PBEsol run on TiSiC2 (P3m1), -1% uniaxial strain along [0001] (remark: without LO-TO splitting) finished: top zone-centre optical mode = 721 cm^-1
MACE-MPA-0 (machine-learned potential) run on gamma-silicon nitride finished: total-energy difference E − E_P63/m = 151.9 meV/atom
LDA run on ScMgRbN2 (P-4m2, tetragonal) finished: calculated Eg^dir = 2.418 eV
PBE+U run on CrBiSr2O5 (Ima2, orthorhombic) finished: volume per atom = 17.5 Å^3/atom
PBE run on SnTiTe4 (P2/m, monoclinic), at p = 4 GPa finished: calculated E_gap = 0.00 eV
PBE run on SnTi2Sr3O9 (P4/mmm, tetragonal), biaxially strained by +1.5% in the (001) plane finished: lattice parameter a = 4.066 Å, c lattice constant = 11.87 Å, density = 5.258 g/cm3, mean distance to the closest neighbouring atom = 2.151 Å, shortest Sn–neighbor distance in the first coordination shell = 2.033 Å, d_max from Sn to its first coordination shell = 2.073 Å
PBE run on CuLaNCl (R3m, rhombohedral) finished: density = 4.460 g/cm3, mean distance to the closest neighbouring atom = 2.053 Å, lattice parameter a = 4.011 Å, c lattice constant = 20.19 Å, average first-shell bond length around the N site = 1.819 Å
PET-OMat-S (machine-learned potential) run on GeSi4 (Cm, monoclinic), biaxially strained by +0.5% in the (100) plane finished: volume per atom = 21.1 Å^3/atom
PET-MAD-S 1.6+D3(BJ) (machine-learned potential) run on Ge3Si3N8 (R-3m, rhombohedral) finished: min. optical phonon freq. at Γ (imag. as negative) = 231.3 cm^-1
PBE+D3(BJ) run on WAsI (P-6m2, hexagonal) finished: heat of formation = 0.31 eV/atom
LDA run on Zn4MgSe2Te3 (I-4m2, tetragonal), using the MgCd4Se2Te3 cell parameters finished: calculated E_gap = 0.50 eV
PBEsol run on NiMn3F8 (P2/m, monoclinic) finished: net magnetic moment μ = 0.25 Bohr magnetons per atom